At the DFT (PBEsol) level, Si8Ta2TiV in Cm, No. 8 shows a ΔHf of -0.44 eV/atom.

At the vdW-DF-C09 level, Al3P4Y in Cm, No. 8 shows a ΔHf of -0.62 eV/atom.

At the DFT-LDA level, SnHfO3 in R-3 (remark: doubtful: it includes the strain energy of another functional's geometry) shows a ΔHf of -2.80 eV/atom.

At the RPBE level, monoclinic AlGaO3 (remark: doubtful: it includes the strain energy of another functional's geometry) shows a ΔHf of -2.21 eV/atom.

According to DFT-LDA, Ga2S2Se in Imm2 (remark: doubtful: it includes the strain energy of another functional's geometry) has a ΔHf of -0.68 eV/atom.

According to DFT (PBE), CrN2W in R3, No. 146 (remark: doubtful: it includes the strain energy of another functional's geometry) has a ΔHf of -0.52 eV/atom.

According to PBEsol+D3(BJ), ordered Al0.25Ga0.75P in P-43m, No. 215 has a ΔHf of -0.39 eV/atom.

According to SevenNet-0 (machine-learned potential), a two-dimensional (2D) nanosheet of α-OSn in P4/nmm, No. 129 (1L nanosheet) (remark: doubtful: it includes the strain energy of another functional's geometry) has a ΔHf of -1.31 eV/atom.

According to DFT (PBEsol), Li4Al3GaO8 in C2 has a ΔHf of -2.58 eV/atom.

According to DFT (PBEsol), BaSr2Hg3 in P-3m1 has a ΔHf of -0.58 eV/atom.

According to DFT (PBEsol), ordered LiSe0.25S0.75 in P3m1, No. 156 has a ΔHf of -0.94 eV/atom.

According to DFT (PBEsol), Br11Cs4HfIZr in Cm, No. 8 has a ΔHf of -1.80 eV/atom.